DFT results

At the r2SCAN+rVV10 on rescaled r2SCAN geometries level, a N interstitial defect in TaSi$_2$ (tantalum disilicide) (P6$_2$22, hexagonal) (lowest-energy site, N coordinated by 2 Si and 1 Ta, relative to gas-phase N$_2$) (remark: not checked against measurements) shows a solution energy E$_{sol}$ excluding zero-point energy of 1.68 eV and a dissolution energy with r2SCAN zero-point correction of 1.72 eV. According to ωB97M-V/SMD//B3LYP-D4, Si–C bond cleavage of Si(OH)$_2$F–CH$_2$SiH$_3$, a SiC/SiCO cluster model, by two HF in aqueous solution (associative reaction path, 1 M etchant as a preformed complex, 3 added explicit waters) (remark: this method missed its lab check) has a ΔE$_{elec}$ of the reactant complex vs. separated reactants of -38.3 kJ mol⁻¹, an electronic energy change from the separated reactants to the first transition state (forming the Si-F bond) of -17.6 kJ mol⁻¹, an electronic energy of the first intermediate (adduct) relative to the separated reactants of -38.9 kJ mol⁻¹, an electronic energy of the second transition state relative to the separated reactants (Si-F forms and 3 H transfers) of 24.9 kJ/mol, an INT2 (adduct) electronic energy relative to infinitely separated reactants of -55.9 kJ mol⁻¹ and an electronic energy change from the separated reactants to the third transition state, in which the Si–C bond is cleaved and H is transferred of 71.7 kJ mol⁻¹. According to r2SCAN ΔSCF, an O atom (of a hydroxyl; neighbours In at 2.11 Å (which has 5 O), In at 2.18 Å (5 O), In at 2.27 Å (6 O); H at 0.995 Å; 0.99 Å from the defect) at interstitial H (charge -1; as a hydroxyl; nearest metals Ga at 2.3 Å, Ga at 2.6 Å, In at 2.6 Å, Ga at 2.7 Å and In at 2.7 Å) in amorphous In-Ga mixed oxide with a molar In-to-Ga ratio of 1:1 (remark: a learned potential made the glass; metals trap two of the electrons, and in HSE06 such forms are almost never as stable as charge +1; includes a lasting rearrangement of the glass; without the cell's charged background, about 0.2 eV higher per unit of positive charge) has an O 1s binding energy relative to the average for oxygen in the defect-free film of 0.68 eV. According to DFT-PBEsol, polar orthorhombic (Pca21) ZrO2 with Al on 6.25% of the cation sites and Cl on 3.12% of the anion sites (stress-free, one quasi-random Zr30Al2O62Cl2 cell, single domain, axis 1 the long one and 3 along the polarization as counted from fluorite) (remark: not checked against measurements) has an elastic tensor component C$_{11}$ of 284 GPa, an elastic tensor component C$_{22}$ of 351 GPa, an elastic tensor component C$_{33}$ of 350 GPa, an elastic tensor component C$_{23}$ of 117 GPa, an elastic tensor component C$_{13}$ of 80 GPa and an elastic tensor component C$_{12}$ of 112 GPa. At the r2SCAN molecular dynamics level, one impact of a neutral 50 eV Ar atom on AlN(0001) terminated by NH$_2$ on 75 % and NH$_3$ on 25 % of the top-layer Al atoms (normal incidence, trajectory passing 0.88 Å from a H atom 0.5 Å above the top and 0.77 Å from a H atom 0.3 Å above the top, slab at 0 K, depth measured down from the host's highest atom, negative above it) (remark: one trajectory, not a mean) shows a kinetic energy of the target slab 0.8 fs into the simulation of 0.00 eV, a kinetic energy of the target slab 5 fs into the simulation of 0.00 eV, a kinetic energy of the target slab 9.2 fs into the simulation of 0.11 eV, a kinetic energy of the target slab 13.5 fs into the simulation of 3.27 eV, a kinetic energy of the target slab 14.4 fs into the simulation of 5.13 eV and a kinetic energy of the target slab 19.3 fs into the simulation of 12.22 eV. At the harmonic transition-state theory on RPBE//rev-vdW-DF2 level, the reaction CH3CH2I* → CH3CHI* + H* on Mo(110) precovered with 2.3 (EtCp) per nm² (1.75 nm² cell) (remark: any barrier to entering the layer is left out; may be too fast, as any rise to the separated fragments isn't counted; a reactant or product has no intact minimum; further bonds break past the saddle) shows a log10(s$_r$) at 300 °C, with s$_r$ the reactive sticking coefficient without blocking by the layer of -21.9. According to rev-vdW-DF2, the band of the Ru-F stretch of F bonded to Mo and Ru (mixed with the antisymmetric Mo-F stretch of F bonded to Mo and Ru; 3 modes per cell) at the reacting site after the step MoF6 → MoF5* + F* on clean Ru(0001) (computational cell 1.0 nm² in area) (remark: not checked against measurements; the product may have lower forms) has an out-of-plane IR intensity per cell of 13 km/mol. According to DFT-r2SCAN, a Ga vacancy near the interface of HfO2 on GaN(0001) (6.1 Å into the GaN from interface 1, the Ga face, (0001), of GaN against HfO2, at a site bonded to 4 N) (remark: one site in one model; a metastable level in HSE06; the defect moves or rebonds away from this site; the same calculation in HSE06 missed its lab check) has a Fermi level position above the GaN VBM where the stable charge state changes between +3 and +2 of 0.55 eV.